Calculated properties

## c-boron arsenide, silicon interstitial, neutral defects, 1 × 10²⁰ cm⁻³, 300 K, RTA
r2SCAN + T-matrix and Boltzmann transport results
remark: this method missed its lab check; its structure depends on the supercell's size
50% accumulation frequency of the lattice thermal conductivity: 3.9 THz
cutoff phonon mean free path for 50% accumulation of κ_lat: 110 nm

## amorphous In-Ga-Zn oxide (In:Ga:Zn = 5:1:6), O atom (bonded to 1 In and 2 Zn; 2.66 Å from the defect) at interstitial H (charge -1; as H on metal; nearest metals Zn at 1.7 Å, In at 1.9 Å, Zn at 2.2 Å, Zn at 3.3 Å and In at 3.5 Å)
HSE06 on r2SCAN geometries results
remark: such values missed their lab check; a learned potential made the glass; usually not the lowest form at this charge
¹⁷O quadrupolar coupling constant C_Q: 3.21 MHz